Simulation summary

Task: estimate the hybrid DFT (HSE06) result for interstitial oxygen near the interface between amorphous Al2O3 and bixbyite In2O3(001) (2.7 Å into the amorphous Al2O3 from interface 2, bonded to 1 Al + 1 In + 1 O at charge +2, bonded to 3 Al at charge -2) (remark: one site in one model; shallow levels aren't counted; its depth differs with its charge).
Answer: charge state of lowest formation energy with EF at the VBM of In2O3 in the bixbyite structure 2 e and most stable charge state for EF at the bixbyite In2O3 CBM 0.00 e